According to DFT-PBEsol, the band of the O-H stretch of weakly hydrogen-bonded OH bonded to Si (one mode per cell) at the reacting site after the step O-H* + Mo(NMe2)4 → O-Mo(NMe2)3* + HNMe2 on hydroxylated (101) face of α-cristobalite SiO$_2$ with 4.9 OH nm⁻² present as single silanols (1.6 nm² cell) (remark: not checked against measurements; the product may have lower forms) has an IR intensity per cell with the field normal to the surface of 0.2 km/mol.